rev-vdW-DF2 predicts that a sheet of HfVS2Te2 (space group P2/m) (1 layer) has a magnetic moment of 0.2 μB/atom.
HSE06 gives MnPt2Ni4 (space group P-1) (remark: doubtful: the run may have ended in a false, metastable or unconverged electronic or spin state) a magnetic moment of 1.2 μB/atom.
r²SCAN predicts that the (110) Mg<sub>3</sub>Gd surface (space group Fm-3m, #225) (5.1 Å film) (remark: not the ground state) has a magnetic moment of 2.1 μB/atom.
r²SCAN predicts that the (001) Cu<sub>4</sub>MnTe<sub>4</sub> surface (space group I-42m, #121) (11.8 Å film) has a magnetic moment of 0.4 μB/atom.
r²SCAN predicts that the (010) surface of CoPt3Ni3 (space group Imm2) (3.6 Å film) has a magnetic moment of 0.9 μB/atom.
r²SCAN predicts that VCrFeSi (space group F-43m, #216) (remark: doubtful) has a magnetic moment of 0.2 μB/atom.
r²SCAN gives the (11-20) CoPd<sub>4</sub>Ni<sub>3</sub> surface (space group P3m1, #156) (3.9 Å film) a magnetic moment of 0.8 μB/atom.
PBEsol predicts that the (11-20) Ru<sub>2</sub>Co<sub>3</sub>Ni<sub>2</sub> surface (space group R3m, #160) (6.4 Å film) has a magnetic moment of 0.9 μB/atom.
r²SCAN gives the (110) VSnO<sub>4</sub> surface (space group I4<sub>1</sub>md, #109) (6.9 Å film) a magnetic moment of 0.2 μB/atom.
r²SCAN gives U<sub>2</sub>OsAl<sub>3</sub> (space group P6<sub>3</sub>/mmc, #194) a magnetic moment of 1.0 μB/atom.
r²SCAN gives RhPt<sub>2</sub>CuNi<sub>4</sub> (space group I4/mmm, #139) a magnetic moment of 0.6 μB/atom.
PBEsol+SOC predicts that Heusler Rh<sub>2</sub>NiSn has a magnetic moment of 0.2 μB/atom. In experiments on Rh2NiSn (Fm-3m), the saturation moment per atom is 0.15 μB (L2_1 Heusler, 4.2 K, in 66 kOe field).
vdW-DF2 predicts that Co<sub>2</sub>FeNi (space group Pmm2, #25) has a magnetic moment of 1.5 μB/atom.
PBEsol predicts that FeNi<sub>2</sub>Pt<sub>4</sub> (space group Immm, #71) has a magnetic moment of 0.8 μB/atom.
r²SCAN predicts that GdPd<sub>2</sub>Si (space group Pnma, #62) has a magnetic moment of 1.8 μB/atom.
r²SCAN+rVV10 predicts that the (010) BaSrCrO<sub>4</sub> surface (space group P2<sub>1</sub>/m, #11) (8.7 Å film) has a magnetic moment of 0.3 μB/atom.
r²SCAN predicts that the (11-20) CsErS<sub>2</sub> surface (space group R-3m, #166) (4.0 Å film) has a magnetic moment of 0.8 μB/atom.
r²SCAN predicts that the (110) Nb<sub>5</sub>WMn<sub>4</sub> surface (space group P4/mmm, #123) (6.5 Å film) has a magnetic moment of 0.7 μB/atom.
PBEsol predicts that the (100) RuCo<sub>2</sub>CuAl<sub>4</sub> surface (space group I4/mmm, #139) (9.8 Å film) has a magnetic moment of 0.1 μB/atom.
HSEsol gives the (11-20) Mn<sub>2</sub>IrN surface (space group P-6m2, #187) (11.9 Å film) a magnetic moment of 2.0 μB/atom.
HSE06 gives the (10-10) surface of WCoGe (space group P-62m) (10.4 Å film) (remark: doubtful: the cells may differ in a second way, such as a distortion that only some of them made, so their differences needn't come from the stated change) a magnetic moment of 0.5 μB/atom.
r²SCAN gives a (11-20) film of PdSnSe2 (about 8 Å thick (on the ordered crystal's own axes), with Fe for the outermost Sn) a magnetic moment of 0.4 μB/atom.
HSE06 gives the (110) Ca<sub>4</sub>FeO<sub>5</sub> surface (space group I4/m, #87) (10.4 Å film) a magnetic moment of 0.4 μB/atom.
HSE06 gives dicobalt boride (Co<sub>2</sub>B) (space group I4/mcm, #140) a magnetic moment of 1.0 μB/atom. In experiments on it, the saturation moment per atom is 0.507 μB (Al2Cu type, bulk magnetic measurements).
HLE16 gives Cs2NiBr5 (space group I4mm) a magnetic moment of 0.1 μB/atom.
HISS predicts that the (311) Cu3Au-type CrPt<sub>3</sub> surface (7.0 Å film) has a magnetic moment of 1.0 μB/atom.
PBEsol+U+SOC predicts that the (100) surface of PuOCl (space group P4/nmm) (9.8 Å film) (remark: doubtful: differences from other cells or methods may come from unequal k-meshes, smearings or other settings) has a magnetic moment of 1.5 μB/atom.
HISS predicts that the (110) surface of Fr2Ni3S4 (space group Fmmm) (5.1 Å film) has a magnetic moment of 0.2 μB/atom.
HSE06 predicts that alpha-Sr<sub>2</sub>CrO<sub>4</sub> (space group I4/mmm, #139) has a magnetic moment of 0.3 μB/atom.
r²SCAN+SOC gives Ag<sub>2</sub>CrO<sub>2</sub> (space group P-3m1, #164) a magnetic moment of 0.6 μB/atom.
PBEsol gives the (110) Ir<sub>2</sub>Co<sub>3</sub> surface (space group I4/mmm, #139) (3.7 Å film) a magnetic moment of 1.1 μB/atom.
r²SCAN gives the (100) UNi<sub>2</sub>As<sub>2</sub> surface (space group P4/nmm, #129) (6.2 Å film) a magnetic moment of 0.6 μB/atom.